First-principles data

reaction Rh(acac)(cod)* → Rh(cod)* + acac* on Rh(111) precovered with 4.5 C2H5 per nm², 1.57 nm² cell, acac: acetylacetonate, cod: 1,5-cyclooctadiene; RPBE//rev-vdW-DF2 (remark: the barrier may be too high, as the path starts above the reactants' lowest state); saddle-point energy with respect to the gaseous reactant: 5.44 eV
reaction Ru(acac)2(CO)2* → Ru(CH3C(O)CC(CH3)O)(acac)(CO)2* + H* on Al-terminated RuAl(100) precovered with 4.3 C2H5 per nm², 1.61 nm² cell, acac: acetylacetonate; rev-vdW-DF2 (remark: this method missed its lab check on clean surfaces' barriers; any barrier to entering the layer is left out); saddle-point energy with respect to the gaseous reactant: -1.17 eV
CH₃CH₂OH* → CH₂CH₂OH* + H* on Ru(0001) with 1.9 chd per nm², 1.59 nm² cell, chd: 1,3-cyclohexadiene; optB88-vdW//rev-vdW-DF2 (remark: the same calculation in rev-vdW-DF2 missed its lab check on clean surfaces' barriers; any barrier to entering the layer is left out); saddle-point energy with respect to the gaseous reactant: 0.06 eV
reaction Mo(PhMe)2* → Mo(PhMe)* + PhMe* on Mo(110) precovered with 9.1 O per nm², A = 1.75 nm²; RPBE//rev-vdW-DF2 (remark: the barrier may be too high, as the path starts above the reactants' lowest state; the path may rise further; any barrier to entering the layer is left out; only an estimate, as no saddle converged); saddle-point energy with respect to the gaseous reactant: 2.63 eV
reaction Al(EtCp)Cl2* → Al(EtCp)Cl* + Cl* on Al-terminated NiAl(100); RPBE//rev-vdW-DF2; saddle-point energy with respect to the gaseous reactant: -1.21 eV
dissociation of SiH₂Cl₂* into SiH₂Cl* and Cl* on the Si-terminated C54 TiSi₂(111) surface precovered with 15.4 F atoms/nm², A = 1.36 nm²; rev-vdW-DF2 (remark: this method missed its lab check on clean surfaces' barriers; the layer has a lower arrangement that the search missed; the surface itself rearranges; counts from the reactant's rearranged layer; may include a further rebuilding of the surface); saddle-point energy with respect to the gaseous reactant: 1.24 eV
SiH₃N(CH₃)₂* → N(CH₃)₂* + SiH₃* on iPr-amd-precovered (1.3 nm⁻²) Ni/Si-terminated NiSi(111), 1.54 nm² cell, iPr-amd: N,N'-diisopropylacetamidinate; rev-vdW-DF2 (remark: this method missed its lab check on clean surfaces' barriers; only an estimate, as no saddle converged); saddle-point energy with respect to the gaseous reactant: -0.43 eV
reaction Ir(Me-amd)(CO)2* → Ir(Me-amd)(CO)* + CO* on Ir(111) precovered with 11.2 Al per nm², 1.61 nm² cell, Me-amd: N,N'-dimethylacetamidinate; rev-vdW-DF2 (remark: this method missed its lab check on clean surfaces' barriers; the barrier may be far too high, as the path may not begin at the reactant's lowest pose; the surface itself rearranges; the search may have missed a lower arrangement of the layer); saddle-point energy with respect to the gaseous reactant: -2.29 eV
reaction Sc(Me-amd)3* → Sc(CH3NC(CH3)NCH2)(Me-amd)2* + H* on Al/Sc-terminated Al3Sc(111) precovered with 2.0 Me-amd per nm², 2.03 nm² cell, Me-amd: N,N'-dimethylacetamidinate; r²SCAN+rVV10//rev-vdW-DF2 (remark: the same calculation in rev-vdW-DF2 missed its lab check on clean surfaces' barriers; the layer rearranges into a higher form than its reference, and a lower one may exist; any barrier to entering the layer is left out); saddle-point energy with respect to the gaseous reactant: 0.35 eV
the reaction MoO2Br2* → MoOBr2* + O* on Si-terminated tetragonal MoSi2(112) precovered with 8.1 Cl per nm², 1.24 nm² cell; optB88-vdW//rev-vdW-DF2 (remark: the same calculation in rev-vdW-DF2 missed its lab check on clean surfaces' barriers; the layer has a lower arrangement that the search missed; the surface itself rearranges; the layer rearranges into a higher form than its reference, and a lower one may exist; may include a further rebuilding of the surface; any barrier to entering the layer is left out); saddle-point energy with respect to the gaseous reactant: -0.70 eV